Simulation summary

According to HSE06-D3(BJ)//r2SCAN+rVV10, the etch step I2(g) → I (on a further Si) + I (on a further Si), with the surface's Si-Si parted, and Si-H formed (the first reaction of I2 near the Si-Si back bond of (*Si)(*SiH)2SiI) on Si(110), with one H on each top Si atom (1.25 nm² cell) (remark: r2SCAN+rVV10 missed its lab check on barriers; a lower path may exist; another bond may react more easily) has an energy barrier from the adsorbed reactants to the transition state of 1.40 eV, a barrier height relative to the separated reactants of 0.85 eV and a back-reaction barrier of 0.23 eV.

According to rev-vdW-DF2//r2SCAN+rVV10, the reaction O-H* + SiCl4 → O-SiCl3* + HCl (first ligand exchange) on hydroxylated wurtzite ZnO(10-10), with 3.0 terminal OH, 3.0 bridging OH and 3.0 H2O per nm² (1.34 nm² cell) (remark: not checked against measurements; a surface atom is also pulled from its site) has a reaction energy from separated reactants to separated products of 0.58 eV and a desorption energy of the gaseous product of 0.50 eV.

At the r²SCAN level, Rh_{Ge} in rutile germania (net spin 2 μB at charge +1 and 1 μB at charge 0) (remark: such values missed their lab check) shows a reorganisation energy λ for q = +1, starting at the q = 0 equilibrium geometry of 0.59 eV, a S (q = +1, from the q = 0 geometry) of 8.0, a ħΩ (charge +1, +1/0 configuration coordinate) of 60 meV, a reorganisation energy λ for q = 0, starting at the q = +1 equilibrium geometry of 0.62 eV, a S (q = 0, from the q = +1 geometry) of 8.3 and a ħΩ (charge 0, +1/0 configuration coordinate) of 62 meV.

According to r2SCAN+rVV10, an O atom (in C4FeO4; bonded to C; O-C 1.15 Å; one of 2 alike) of the adsorbed product of the step Fe(CO)5 → Fe(CO)4* + CO on hydroxylated α-cristobalite SiO₂(101) (single silanols, 4.9 OH/nm²) (coverage 0.61 per nm²) (remark: the product may have lower forms) has a vertical distance above the highest heavy atom of the adsorbate-free surface of 4.1 Å.

According to ωB97M-V/SMD//B3LYP-D4, the second transition state in the aqueous cleavage of the Si-F bond of Si(OH)3-F by acid hydrolysis with H3O⁺ (1 further explicit water, etchant at 1 mol/L, associative path; at this point: Si-F breaks and H transfer) has a WBI(Si–F_leaving) of 0.17, a charge of the central Si in Knizia's intrinsic atomic orbital scheme of 1.97 e and a partial charge on the leaving fluorine from intrinsic atomic orbital analysis of -0.54 e.

According to PBEsol ΔSCF on HSE06 geometries, an O atom (bonded to 1 H at 0.96 Å, 1 Zn at 1.99 Å, 1 In at 2.17 Å and 1 Hf at 2.36 Å; bonded to the added H; 0.1 Å into the amorphous InGa3Zn2O8 from the interface) at a Ga vacancy with added 2 H (charge +2; spin moment 1 μB; 2.3 Å into the amorphous InGa3Zn2O8 from the interface) in a stack of amorphous HfO2 on amorphous InGa3Zn2O8 (remark: atoms' shifts narrowly missed their lab check; one small model of the interface; includes a wider rearrangement of the stack; an unsure alignment; atoms move off their sites; the passivant doesn't stay bonded at the defect) has an initial-state component of the O 1s CLS vs. the same atom in the defect-free cell of 1.46 eV and an O 1s chemical shift due to final-state effects, relative to the same atom in the defect-free system of 0.72 eV.

At the ωB97M-V/C-PCM//B3LYP-D4 level, the wet-etch step in which aqueous HF₂⁻ and NH₄⁺ together break the Si-O bond of the SiO₂ model Si(OSiH₃)(OH)F-OSiH₃ (3 further explicit waters, etchant at 1 mol/L, its parts already together, associative path) (remark: this method missed its lab check; in ωB97M-V/SMD it lies below a neighboring minimum, so is no barrier from that side; the vibrations don't confirm a saddle) shows a Gibbs free energy of the second transition state (H transfer) relative to the separated reactants at 25 °C of 29.8 kJ/mol.

According to ωB97M-V//ωB97X-D3(BJ), the protolytic elimination of HBr from BBr₃ + (CH₃)₂NNH₂ to form BBr₂NHN(CH₃)₂ in the gas phase has a quantum tunnelling correction factor at 100 °C from the Eckart model for the highest transition state of 1, a quantum tunnelling correction factor at 200 °C from the Eckart model for the highest transition state of 1, a quantum tunnelling correction factor at 300 °C from the Eckart model for the highest transition state of 1 and a quantum tunnelling correction factor at 400 °C from the Eckart model for the highest transition state of 1.